Computed values

compound	space group	case	method	longest F bond length in the first coordination shell [Å]	strain averaged over the two transverse directions [%]
Fe4O3F5	#38	uniaxial strain ε = -1.5% along [010]	PBE	2.173	0.328